{"compound": "cubic AlRu2W", "space_group": "Fm-3m, #225", "method": "r2SCAN", "density of states N(E) averaged over approximately EF ± 0.2 eV [states/eV per atom]": 1.010, "Fermi velocity averaged over the Fermi surface [10⁵ m/s]": 2.504}
{"compound": "hexagonal C4NbTa2W", "space_group": "P-6m2, #187", "system": "biaxial ε∥ = -3%, (0001) plane", "method": "PBEsol", "density of states N(E) averaged over approximately EF ± 0.2 eV [states/eV per atom]": 0.617, "total energy per atom referenced to zero strain [meV/atom]": 46.73, "mean in-plane stress (negative in compression) [GPa]": -23.46}
{"compound": "Cu2MnFeO4", "space_group": "C2/c", "method": "PBE+U", "magnetic moment [μB per atom]": 0.9}
{"compound": "MgZnO2", "space_group": "R-3m", "system": "-0.8% uniaxial strain along [1-100]", "method": "PBEsol", "lowest zone-center optical phonon frequency (negative if imaginary) [1/cm]": 161.1, "average ε∞": 4.020, "polarization-averaged long-wavelength refractive index": 2.005}